First-principles data

When a surface O atom (bonded to H and Hf, and to In of the adsorbate; accepting an H bond from O; 0.3 Å below the adsorbate-free surface's top heavy atom) beside the adsorbed product of the step O-H* + InMe3 → O-InMe2* + CH4 on hydroxylated (-111) surface of monoclinic HfO2 (2.3 terminal OH/nm², 2.3 bridging OH/nm², 2.3 H2O/nm²) (adsorbed at a surface density of 0.76 × 10¹⁴ per cm²) is calculated with r²SCAN+rVV10 (remark: the product may have lower forms), the O–H bond length is 0.97 Å, the O–Hf bond length is 2.17 Å, the length of the O-In bond to the adsorbed species is 2.21 Å and the H···acceptor distance of the hydrogen bond accepted from O is 2.03 Å.

We ran r²SCAN+rVV10 on a surface O atom (bonded to H and Si, and to Hf of the adsorbate; donating an H bond to O; 1.1 Å below the adsorbate-free surface's top heavy atom) beside intact adsorbed Hf(NMe2)4 on a-Si2N2O with 1.7 NH2/nm², 3.4 OH/nm² and 3.4 NH/nm² (adsorbed at a surface density of 0.85 × 10¹⁴ per cm²) (remark: one small patch, and a learned potential made the glass; the surface is metastable, as it has a lower form) and found that its O–H bond length is 0.98 Å, its O–Si bond length is 1.69 Å, its length of the O-Hf bond to the adsorbed species is 2.69 Å and its donated H-bond length (H···O) is 1.75 Å.

We ran r²SCAN+rVV10 on a surface O atom (bonded to H and Sn, and to Zn of the adsorbate; 0.1 Å above the adsorbate-free surface's top heavy atom) beside the adsorbed product of the step O-H* + ZnEt2 → O-ZnEt* + C2H6 on rutile SnO2(110) bearing terminal and bridging OH at 4.7 and 4.7 nm⁻² respectively (adsorbed at a surface density of 0.78 × 10¹⁴ per cm²) (remark: the product may have lower forms) and found that its O–H bond length is 0.97 Å, its O–Sn bond length is 2.09 Å and its length of the O-Zn bond to the adsorbed species is 1.98 Å.

We ran r²SCAN+rVV10 on an O atom (bonded to H and Si, and to Ir of the surface) of intact adsorbed SiMe3(OH) on uncovered (111) face of iridium (adsorbed at a surface density of 0.98 × 10¹⁴ per cm²) and found that its O–H bond length is 0.97 Å, its O–Si bond length is 1.71 Å, its oxygen–iridium bond distance to the surface is 2.21 Å and its height z (z = 0 at the top heavy atom of the adsorbate-free surface) is 2.3 Å.

When a surface O atom (bonded to H and Ta, and to Al of the adsorbate; 2.3 Å below the adsorbate-free surface's top heavy atom) beside the adsorbed product of the step O-H* + O-AlEt2* → (O)2AlEt* + C2H6 (earlier: AlEt3 monomer binds at O-H and loses Et as C2H6) on am-Ta2O5 with a surface OH concentration of 4.7 per nm² (adsorbed at a surface density of 0.79 × 10¹⁴ per cm²) is calculated with r²SCAN+rVV10 (remark: one small patch, and a learned potential made the glass; the surface is metastable, as it has a lower form; the product may have lower forms), the O–H bond length is 0.96 Å, the O–Ta bond length is 2.20 Å and the length of the O-Al bond to the adsorbed species is 1.82 Å.